DFT results

We ran r2SCAN on CoNi7 (space group Fm-3m) (in the CoIr7 lattice) and found that its average nearest-neighbor distance ⟨d_NN⟩ is 2.702 angstrom and its average Ni-site bond length (12 nearest neighbors) is 2.702 angstrom.
We ran r2SCAN on Ni4InGe3 (space group Im-3m) (in the Ni4AlGe3 lattice) and found that its average nearest-neighbor distance ⟨d_NN⟩ is 2.515 angstrom and its average In-site bond length (8 nearest neighbors) is 2.515 angstrom.
We ran r2SCAN+D3(BJ) on In3Ga5Se5S3 (space group P3m1) ((0001) biaxial strain, ε_∥ = +1.5%, ε_⊥ = 0) and found that its average nearest-neighbor distance ⟨d_NN⟩ is 2.490 angstrom, its minimum distance from Se to its nearest neighbors is 2.485 angstrom and its maximum first-shell bond length around selenium is 2.604 angstrom.
When Cd2Mg2SeTe3 (space group P3m1) (shear strain of +3% between the [1-100] and [11-20] directions) is calculated with r2SCAN, the average nearest-neighbor distance ⟨d_NN⟩ is 2.744 angstrom, the minimum distance from Se to its nearest neighbors is 2.660 angstrom and the maximum first-shell bond length around selenium is 2.697 angstrom.
When Hg3In3As2PSe3 (space group Cm) ((010) biaxial strain, ε_∥ = +4.5%, ε_⊥ = 0) is calculated with r2SCAN, the average nearest-neighbor distance ⟨d_NN⟩ is 2.644 angstrom, the minimum distance from P to its nearest neighbors is 2.552 angstrom and the maximum first-shell bond length around phosphorus is 2.661 angstrom.
We ran r2SCAN on Zr3NbGa2C2 (space group P3m1) (in the Zr3NbAl2C2 lattice) and found that its average nearest-neighbor distance ⟨d_NN⟩ is 2.442 angstrom and its average Ga-site bond length (12 nearest neighbors) is 3.127 angstrom.
When Sr4GeSeI2 (space group P2/m) (in the Sr4GeTeI2 lattice) is calculated with r2SCAN, the average nearest-neighbor distance ⟨d_NN⟩ is 3.233 angstrom and the average Se-site bond length (6 nearest neighbors) is 3.235 angstrom.
When CaSn2Br6 (space group R-3m) (in the CaPb2Br6 lattice) is calculated with r2SCAN+rVV10, the average nearest-neighbor distance ⟨d_NN⟩ is 2.975 angstrom and the average Sn-site bond length (6 nearest neighbors) is 3.002 angstrom.
We ran r2SCAN on Sc2InAlN4 (space group Cmmm) ((100) biaxial strain, ε_∥ = -3%, ε_⊥ = 0) and found that its average nearest-neighbor distance ⟨d_NN⟩ is 2.122 angstrom, its minimum distance from Sc to its nearest neighbors is 2.172 angstrom and its maximum first-shell bond length around scandium is 2.188 angstrom.
We ran r2SCAN on HfTaB4 (space group P6/mmm) (on the lattice of HfZrB4) and found that its average nearest-neighbor distance ⟨d_NN⟩ is 2.056 angstrom and its average Ta-site bond length (12 nearest neighbors) is 2.497 angstrom.
When BaSe3 (space group P-421m) (+3.6% strain along the [100] axis, no transverse cell relaxation) is calculated with r2SCAN, the average nearest-neighbor distance ⟨d_NN⟩ is 2.638 angstrom, the minimum distance from Se to its nearest neighbors is 2.386 angstrom and the maximum first-shell bond length around selenium is 2.386 angstrom.
When AlB2-type ZrB2 (space group P6/mmm) (-2.4% uniaxial strain along [1-100], other dimensions held) is calculated with r2SCAN, the average nearest-neighbor distance ⟨d_NN⟩ is 2.027 angstrom, the minimum distance from Zr to its nearest neighbors is 2.519 angstrom and the maximum first-shell bond length around zirconium is 2.541 angstrom.
We ran r2SCAN on PdPtF6 (space group R-3) (+1% strain along the [0001] axis, no transverse cell relaxation) and found that its average nearest-neighbor distance ⟨d_NN⟩ is 1.989 angstrom and its maximum first-shell bond length around fluorine is 2.110 angstrom.
When FeMn4 (space group I4/m) (in the FeNi4 lattice) is calculated with PBEsol, the average nearest-neighbor distance ⟨d_NN⟩ is 2.436 angstrom and the average Mn-site bond length (12 nearest neighbors) is 2.463 angstrom.
When Al7P2AsSb4 (space group R3m) (on the lattice of Ga7P2AsSb4) is calculated with r2SCAN, the average nearest-neighbor distance ⟨d_NN⟩ is 2.489 angstrom and the average Al-site bond length (4 nearest neighbors) is 2.551 angstrom.
We ran r2SCAN on Ru3Zn (space group Pmmm) and found that its average nearest-neighbor distance ⟨d_NN⟩ is 2.560 angstrom, its lattice constant a is 2.720 angstrom, its unit-cell parameter b is 3.828 angstrom, its cell length c is 5.179 angstrom and its average Ru-site bond length (12 nearest neighbors) is 2.676 angstrom.
When PdNiTe4 (space group P2/m) (shear strain of +6.75% between the [001] and [010] directions) is calculated with r2SCAN+D3(BJ), the average nearest-neighbor distance ⟨d_NN⟩ is 2.602 angstrom, the minimum distance from Pd to its nearest neighbors is 2.664 angstrom and the maximum first-shell bond length around palladium is 2.718 angstrom.
We ran r2SCAN on W4Mo (space group Fmmm) (+2.4% strain along the [010] axis, no transverse cell relaxation) and found that its average nearest-neighbor distance ⟨d_NN⟩ is 2.739 angstrom, its minimum distance from Mo to its nearest neighbors is 2.738 angstrom and its maximum first-shell bond length around molybdenum is 2.786 angstrom.
When AlP (space group P42/mnm) (+3% strain along the [001] axis, no transverse cell relaxation) is calculated with r2SCAN, the average nearest-neighbor distance ⟨d_NN⟩ is 2.389 angstrom, the minimum distance from P to its nearest neighbors is 2.389 angstrom and the maximum first-shell bond length around phosphorus is 2.401 angstrom.
We ran HSE06 on K2NiF4-type Rb2MgF4 (+3% strain along the [100] axis, no transverse cell relaxation) and found that its average nearest-neighbor distance ⟨d_NN⟩ is 2.269 angstrom, its minimum distance from Mg to its nearest neighbors is 1.988 angstrom and its maximum first-shell bond length around magnesium is 2.103 angstrom.
When SnCdS2 (space group P-3m1) (on the lattice of SnHgS2) is calculated with r2SCAN, the average nearest-neighbor distance ⟨d_NN⟩ is 2.853 angstrom and the average Cd-site bond length (12 nearest neighbors) is 3.713 angstrom.
When MgScCu4 (space group F-43m) (in the MgYCu4 lattice) is calculated with r2SCAN, the average nearest-neighbor distance ⟨d_NN⟩ is 2.674 angstrom and the average Sc-site bond length (16 nearest neighbors) is 3.006 angstrom.
We ran r2SCAN on KHS (space group P21/m) ((001) biaxial strain, ε_∥ = +2.4%, ε_⊥ = 0) and found that its average nearest-neighbor distance ⟨d_NN⟩ is 1.885 angstrom, its minimum distance from H to its nearest neighbors is 1.345 angstrom and its maximum first-shell bond length around hydrogen is 1.345 angstrom.
We ran r2SCAN on AuInTe2 (space group I-42d) (on the lattice of AgInTe2) and found that its average nearest-neighbor distance ⟨d_NN⟩ is 2.786 angstrom and its average Au-site bond length (4 nearest neighbors) is 2.763 angstrom.